Simulation summary

| crystal | case | theory | closest bonding distance of adsorbate N to surface Cu [Å] |
|---|---|---|---|
| N adatom on a bare Cu(100) slab | adsorbate surface density 0.99 × 10¹⁸ m⁻² | rev-vdW-DF2 | 1.91 |